Computed values

Q: What does LDA give for CuNi2Co (P4/mmm)?
A: The DOS near E_F (about ±0.4 eV) is 1.454 states/eV per atom, the spin polarisation in the vicinity of the Fermi level is -66.39 % and the maximum local spin moment is 1.623 Bohr magnetons.

Task: estimate the HSE result for Zr3Co4Ge4 (Immm) (-0.8% biaxial strain in the (001) plane).
Answer: DOS near E_F (about ±0.4 eV) 0.383 states/eV per atom, total energy per atom referenced to zero strain 2.209 meV/atom and average of the two in-plane principal stresses (tension taken as positive) -3.120 GPa

Task: estimate the LDA result for W2ReS5Te (Cm).
Answer: DOS near E_F (about ±0.4 eV) 0.364 states/eV per atom

Task: estimate the HSE result for L12 Fe3Pt (Pm-3m).
Answer: DOS near E_F (about ±0.4 eV) 0.632 states/eV per atom, spin polarisation in the vicinity of the Fermi level -73.61 % and maximum local spin moment 3.315 Bohr magnetons
In experiments on Fe3Pt (Pm-3m), the ordered moment is 2.7 μB (ordered fcc, for Fe).

Q: What does r²SCAN give for titanium ditelluride (Fd-3m)?
A: The DOS near E_F (about ±0.4 eV) is 0.446 states/eV per atom.

Task: estimate the GGA-PBEsol result for Ta2As3P (P1).
Answer: DOS near E_F (about ±0.4 eV) 0.124 states/eV per atom, ω_max(Γ) of the simulation cell 365.0 cm⁻¹ and mixing energy relative to TaP2 and TaAs2 in the C2/m structure 8.200 meV/atom

Q: What does optB88-vdW give for ordered V3Mo1.5W0.5 (Amm2)?
A: The DOS near E_F (about ±0.4 eV) is 1.064 states/eV per atom.

Task: estimate the rVV10 result for Ca3As2P (P-62m) (+1.5% uniaxial strain along [0001], other dimensions held).
Answer: DOS near E_F (about ±0.4 eV) 0.095 states/eV per atom

Task: estimate the vdW-DF-cx result for Ba2Pd2Ag (C2/m).
Answer: DOS near E_F (about ±0.4 eV) 0.480 states/eV per atom

Task: estimate the MS1 result for Sc4Bi2AsTe (Cmmm).
Answer: DOS near E_F (about ±0.4 eV) 0.365 states/eV per atom and mixing energy relative to Sc4Bi3Te and Sc4As3Te in the Cmmm structure 14.30 meV/atom

Q: What does optB86b-vdW give for Pd8SnGe (C2/m)?
A: The DOS near E_F (about ±0.4 eV) is 0.503 states/eV per atom.

Task: estimate the r2SCAN+SOC result for HfMn2Pt9 (P-3m1).
Answer: DOS near E_F (about ±0.4 eV) 0.636 states/eV per atom, maximum local spin moment 4.073 Bohr magnetons and largest absolute orbital contribution to an atom's magnetic moment 0.013 Bohr magnetons